First-principles data

Calculations on ZnCu in P4mm (on the lattice of MgCu) with vdW-DF2 (remark: doubtful) yield a density of states within about 0.2 eV of the Fermi level of 0.304 states/eV per atom.